With HSE06+BSE, we obtain for Cs1 F6 K1 Pb1 (P312, #149) a binding energy of the lowest Q = 0 exciton of 3.682 eV and a photon energy of the first optically allowed exciton resonance of 2.770 eV.
Calculations on zircon-type BNbO4 with HSE06+BSE yield a binding energy of the lowest Q = 0 exciton of 0.407 eV, a photon energy of the first optically allowed exciton resonance of 3.893 eV and a n(589 nm) with excitonic effects of 2.448.